DFT results

Task: estimate the r2SCAN+rVV10 result for C8H8Cl4N4Pt [Cmce].
Answer: formation energy -0.2 eV per atom

Task: estimate the r2SCAN+rVV10 result for Cs3Np3SnSe8 [R-3m].
Answer: formation energy -1.5 eV per atom

Q: What does DFT-r2SCAN give for Ba2Pd6AlAs [R-3m]?
A: The formation energy is -0.7 eV per atom.

Task: estimate the DFT-r2SCAN result for KSr2RuO5 [Immm].
Answer: formation energy -2.2 eV per atom

Q: What does DFT-r2SCAN give for Mg4Ag3Au2 [C2/m]?
A: The formation energy is -0.4 eV per atom.

Q: What does DFT-r2SCAN give for ordered Ba0.5Sr0.5BrF [P4mm]?
A: The formation energy is -3.4 eV per atom.

Q: What does DFT-r2SCAN give for Y2Ni4RhGe3 [P-4m2]?
A: The formation energy is -0.6 eV per atom.

Q: What does DFT-r2SCAN give for Y6Ir5Au [Immm]?
A: The formation energy is -0.9 eV per atom.

Q: What does r2SCAN+rVV10 give for FrCeAuTe3 [Cmcm]?
A: The formation energy is -1.1 eV per atom.

Q: What does DFT-r2SCAN give for CsEuCr2O8 [P-3m1]?
A: The formation energy is -2.3 eV per atom.

Task: estimate the DFT-r2SCAN result for VCr3Al2 [P4mm].
Answer: formation energy -0.2 eV per atom

Task: estimate the DFT-r2SCAN result for Pb2MgO5 [Cmcm].
Answer: formation energy -1.4 eV per atom

Q: What does r2SCAN+rVV10 give for Tl2Sn3S6 [C2/m]?
A: The formation energy is -0.5 eV per atom.

Task: estimate the DFT-r2SCAN result for AgCrS2 [R3m].
Answer: formation energy -0.7 eV per atom

Task: estimate the DFT-r2SCAN result for RaSr2Y6O12 [P-6].
Answer: formation energy -3.6 eV per atom

Task: estimate the r2SCAN+rVV10 result for C10H8N4I4 [P-1].
Answer: formation energy 0.1 eV per atom

Q: What does DFT-r2SCAN give for ScMg8Pd6 [R-3]?
A: The formation energy is -0.6 eV per atom.

Q: What does r2SCAN+rVV10 give for BaBi3Sb [P-1]?
A: The formation energy is -0.4 eV per atom.

Q: What does r2SCAN+rVV10 give for Zn2PaI8 [C2/m]?
A: The formation energy is -0.8 eV per atom.

Task: estimate the r2SCAN+rVV10 result for Cs4Y3ScTe8 [R-3m].
Answer: formation energy -1.6 eV per atom

Q: What does DFT-r2SCAN give for Rb3RuOF5 [I4mm]?
A: The formation energy is -2.5 eV per atom.

Q: What does DFT-r2SCAN give for YMgSi2 [Pnma]?
A: The formation energy is -0.5 eV per atom.

Task: estimate the r2SCAN+U result for RbCeMgBr6 [P-31c].
Answer: formation energy -2.0 eV per atom

Task: estimate the r2SCAN+rVV10 result for Na2Se2 [P-62m].
Answer: formation energy -1.0 eV per atom
In the lab, Na2Se2 (P-62m) shows a formation enthalpy of -46.4 kcal/mol for NaSe (298 K).